| Formula | Case | Functional | Remark | Nuclear quadrupole coupling constant C_Q of ⁷¹Ga [MHz] |
|---|---|---|---|---|
| Ga-Zn-O in the amorphous phase (Ga:Zn at. ratio 1:1) | Ga atom (bonded to 4 O at 1.81 to 1.92 Å) (the 4th highest in coupling of 6 such), defect-free quenched configuration #3 | r²SCAN with semicore states | such values missed their lab check; a learned potential made the glass | -18.1 |
| amorphous Ga2O3 | Ga atom (bonded to 5 O; 3.37 Å from the defect) at interstitial H (charge -1; as a hydroxyl; nearest metals Ga at 2.4 Å, Ga at 2.5 Å, Ga at 2.8 Å, Ga at 3.0 Å and Ga at 3.0 Å) | LAK on r²SCAN geometries | such values missed their lab check; a learned potential made the glass; metals trap two of the electrons; includes a lasting rearrangement of the glass; the sign means little, as η is near 1 | -19.4 |